Crystal  Space group  Method  Remark  Alloy formation enthalpy from the Pmma parent compounds Sr$_{2}$AlInBi$_{4}$ and Sr$_{2}$AlPbBi$_{4}$ [meV/atom]
orthorhombic Bi$_{8}$PbInAl$_{2}$Sr$_{4}$  Pmm2, orthorhombic  DFT (PBEsol)  doubtful: the cell and its end members may not have kept one structure  -1.754